Calculated properties

Formula, Space group, System, Theory, Calculated widest gap near the Fermi level [eV], Calculated gap between filled and empty levels [eV]
In2Al3As5, Cm, "neutral In vacancy, 30-atom cell", HSE03, 1.006, 0.000